At the DFT (r2SCAN) level, the (110) surface of Li2NiAl (F-43m) (no spin) shows a WF of 3.83 eV.
According to r²SCAN+rVV10, Bi$_2$Cu$_4$ThO$_4$S$_4$(001) (I4/mmm) has a WF of 6.28 eV.
According to DFT (r2SCAN), La$_2$NiGa$_2$(010) (Cmcm) (spin polarization neglected) has a WF of 2.26 eV.
According to DFT (r2SCAN), the (001) surface of LiBa3Cu5Ag (P21/m) has a WF of 2.08 eV.
At the DFT (r2SCAN) level, the (0001) surface of TaNb2Ga2C2 (P63/mmc) shows a WF of 4.40 eV.
According to DFT (r2SCAN), Y$_2$Ru$_3$Ir(01$\bar{1}$2) (R$\bar{3}$m) has a WF of 3.74 eV.
At the DFT (r2SCAN) level, Pt$_2$As(001) (I4/mmm) shows a WF of 5.10 eV.
According to DFT (r2SCAN), Zr$_3$TiO(211) (Pm$\bar{3}$m) has a WF of 3.59 eV.